Simulation summary

Task: estimate the r2SCAN+rVV10 result for the Co$_2$FeAl(110) [Fm$\bar{3}$m]/beryllium sulfide (110) [F$\bar{4}$3m] interface (remark: this method failed a lab check: work of separation).
Answer: work of interfacial separation 1.30 J m⁻²

Task: estimate the r²SCAN result for the (100) surface of Tl2Ge2O7 [P41212].
Answer: E$_{surf}$ 1.0 J m⁻²

Q: What does r2SCAN+rVV10 give for Sn$_2$CuLu$_6$ [P$\bar{6}$2m]?
A: The largest atom-resolved magnetic moment is 0.29 μ_B, the volume magnetization μ$_{0M}$ is 0.20 T, the absolute value of the spin polarization at E$_F$ is 58 % and the energy of the lowest non-ferromagnetic order relative to the ferromagnetic state is 20 meV per magnetic atom.

Q: What does r2SCAN+rVV10 with HSE06 band edges give for WSeS on MoS2 (remark: this method failed a lab check: barrier for holes)?
A: The VBM of the bottom layer relative to the top layer is -0.328 eV.